Calculated properties

1. MgHg3S3Se in R3m, neutral Mg-on-Hg antisite (next to 3 S and 1 Se), 32-atom cell, from the pure elements: DFT-PBEsol E<sub>form</sub> -2.26 eV
2. AgAl2Te4 in P-42m, neutral N interstitial, 28-atom cell, from the pure elements: r²SCAN+SOC (remark: doubtful: it includes the strain energy of another functional's geometry) E<sub>form</sub> 0.81 eV
3. In8P4As3Sb in P3m1, neutral Sb-on-P antisite (site 3 of 4), 48-atom cell, from the pure elements: r²SCAN+D4 (remark: doubtful: it includes the strain energy of another functional's geometry) E<sub>form</sub> 0.31 eV
4. Sr<sub>8</sub>AuP<sub>5</sub> in I-4, neutral Sr vacancy (site 1 of 2), relative to the pure elements, supercell of 28 atoms: DFT-HSE06 (remark: doubtful: it includes the strain energy of another functional's geometry) E<sub>form</sub> 4.27 eV
5. BeCdSe<sub>2</sub> in I-42d, neutral Cd vacancy, relative to the pure elements, supercell of 32 atoms: DFT-r2SCAN E<sub>form</sub> 3.43 eV
6. Ga<sub>4</sub>Al<sub>3</sub>P<sub>2</sub>As<sub>5</sub> in Cm, neutral As-on-Ga antisite (site 4 of 4), relative to the pure elements, supercell of 42 atoms: MACE-MPA-0 (machine-learned potential) E<sub>form</sub> 1.65 eV
7. FePd<sub>2</sub>Ni<sub>5</sub> in Pbam, neutral Ni-on-Fe antisite, relative to the pure elements, supercell of 32 atoms: DFT-r2SCAN E<sub>form</sub> 0.56 eV
8. TaNi2Al3 in P4/mmm, neutral Ni vacancy, 24-atom cell, from the pure elements: DFT-r2SCAN E<sub>form</sub> 1.16 eV
9. Pt<sub>5</sub>PdAg<sub>2</sub> in C2/m, neutral Pt vacancy (next to 4 Pd and 8 Pt), relative to the pure elements, supercell of 32 atoms: MS-PBEl (remark: doubtful: it includes the strain energy of another functional's geometry) E<sub>form</sub> 1.23 eV
10. SrCaHf2O6 in Imm2, neutral H interstitial, 30-atom cell, from the pure elements: DFT-r2SCAN E<sub>form</sub> 3.22 eV
11. ZrTa<sub>2</sub>Pt<sub>2</sub>Se<sub>10</sub> in P3m1, neutral Cu interstitial, relative to the pure elements, supercell of 45 atoms: vdW-DF2 (remark: doubtful: it includes the strain energy of another functional's geometry) E<sub>form</sub> 1.05 eV
12. NbMoNi<sub>2</sub>Al<sub>4</sub> in P-4m2, neutral Mo vacancy, relative to the pure elements, supercell of 32 atoms: vdW-DF2 (remark: doubtful: it includes the strain energy of another functional's geometry) E<sub>form</sub> -0.06 eV
13. Sc<sub>3</sub>ZrSn<sub>2</sub> in P-4m2, neutral Sc-on-Zr antisite, relative to the pure elements, supercell of 24 atoms: MACE-MPA-0 (machine-learned potential) E<sub>form</sub> -0.10 eV
14. Ga<sub>2</sub>BAs<sub>3</sub> in I-4m2, neutral As-on-B antisite, relative to the pure elements, supercell of 54 atoms: DFT-PBEsol (remark: doubtful) E<sub>form</sub> 0.06 eV
15. Ti3TaN in Pm-3m, neutral N vacancy, 40-atom cell, from the pure elements: DFT-PBEsol E<sub>form</sub> 4.41 eV
16. In2TiO5 in Cmcm, neutral In vacancy, 48-atom cell, from the pure elements: DFT (LDA) (remark: doubtful: it includes the strain energy of another functional's geometry) E<sub>form</sub> 9.08 eV